First-principles data

r2SCAN run on TiMn4Al3 (R-3m) finished: formation enthalpy = -0.32 eV atom⁻¹
r2SCAN+rVV10 run on ScTaO3S (P2/c) finished: formation enthalpy = -2.97 eV atom⁻¹
r2SCAN run on Ga4O3 (R-3m) finished: formation enthalpy = -1.25 eV atom⁻¹
r2SCAN+rVV10 run on Ag4PtSe3 (P21/c) finished: formation enthalpy = -0.17 eV atom⁻¹
r2SCAN+rVV10 run on K2CdO(O2) (Cc) finished: formation enthalpy = -1.15 eV atom⁻¹
r2SCAN+U run on FeInHf2O6 (P21/c) finished: formation enthalpy = -2.90 eV atom⁻¹
r2SCAN run on ordered Mg0.5Zn0.5MnSn (P4mm) finished: formation enthalpy = -0.06 eV atom⁻¹
r2SCAN run on Mg5Ni3O8 (I4/mmm) finished: formation enthalpy = -2.31 eV atom⁻¹